Simulation summary

With r2SCAN, we obtain for the (301) surface of Nb8Tc (I4/mmm) a surface energy σ of 2.4 J m-2.
With r2SCAN, we obtain for the (001) surface of Ho2Pt8B (Amm2) a surface energy σ of 1.2 J m-2.
Calculations on the Ba2CdAs2(130) surface (No. 36) with r2SCAN yield a surface energy σ of 0.6 J m-2.
Calculations on the LaPd4Sb2(110) surface (No. 136) with r2SCAN yield a surface energy σ of 1.0 J m-2.
Calculations on the La4Ti5Te3O24(01-1) surface (No. 1) with r2SCAN (remark: may be polar) yield a surface energy σ of 0.8 J m-2.
Calculations on the Sr3CdO4(010) surface (No. 65) with r2SCAN yield a surface energy σ of 0.6 J m-2.
With r2SCAN, we obtain for the quadruple perovskite SrCu3Ru4O12(411) surface a surface energy σ of 1.5 J m-2.
With r2SCAN+rVV10, we obtain for the SbTeS3(012) surface (No. 11) (remark: perhaps lowered by a distortion) a surface energy σ of 0.1 J m-2.
Calculations on the Ta5N6(10-12) surface (No. 193) with PBEsol yield a surface energy σ of 2.2 J m-2.
Calculations on the Na2ZnIn3(11-23) surface (No. 166) with r2SCAN yield a surface energy σ of 0.5 J m-2.
With r2SCAN, we obtain for the YPdZn(11-20) surface (No. 189) a surface energy σ of 1.3 J m-2.
With r2SCAN, we obtain for the Fe10Al6B(20-21) surface (No. 162) (remark: perhaps lowered by a distortion) a surface energy σ of 1.9 J m-2.
With r2SCAN, we obtain for the Ba3Cu4As4(201) surface (No. 12) a surface energy σ of 0.7 J m-2.
With r2SCAN+rVV10, we obtain for the Li2MgBr4(010) surface (No. 65) a surface energy σ of 0.3 J m-2.
With r2SCAN+rVV10, we obtain for the wurtz-stannite Ag2CdSiS4(230) surface (remark: perhaps lowered by a distortion) a surface energy σ of 0.4 J m-2.
With r2SCAN, we obtain for the PaZnGa(0001) surface (No. 194) a surface energy σ of 1.5 J m-2.